DFT results

1. Mg3RuPd2Ge3 (P-62m, no. 189): r2SCAN bulk elastic modulus 112 GPa
2. Ni7Cu2 (P-62m, no. 189): PBEsol bulk elastic modulus 211 GPa
3. Na2SnI3Cl (Amm2, no. 38): PET-OMat-S (machine-learned potential) bulk elastic modulus 11 GPa
4. Co2Ag2Cu3 (C2/m, no. 12): MACE-MPA-0 (machine-learned potential) bulk elastic modulus 115 GPa